A Si atom (in Cl2Si; bonded to 2 Cl, and to 2 Si of the surface) of reacted SiCl2 (inserted into a surface Si-Si bond) on H/Si(100)-(2×1) (1 ML, one H per dimer atom) (adsorbed at an areal density of 0.85/nm²) was studied in HSE06 ΔSCF on r2SCAN+rVV10 geometries (remark: its lab check passed, but had no case like this; other products may be lower), where its Si 2p3/2 binding energy (referenced to the vacuum level of the adsorbate-free surface, calibrated to one measured line) equals 105.80 eV and its Si 2p3/2 binding energy shift relative to the substrate peak equals 1.89 eV. Within r2SCAN ΔSCF on r2SCAN+rVV10 geometries, amorphous SiO2 with a surface fluorine density of 4.1 nm⁻² (remark: its lab check passed, but had no case like this; one small patch, and a learned potential made the glass; the surface is metastable, as it has a lower form) is found to have a silicon 2p3/2 ionisation energy (interior line, approx. 5 Å below the surface, relative to vacuum, calibrated against a single measured line) of 109.51 eV and an oxygen 1s ionisation energy (interior line, approx. 5 Å below the surface, relative to vacuum, calibrated against a single measured line) of 538.80 eV.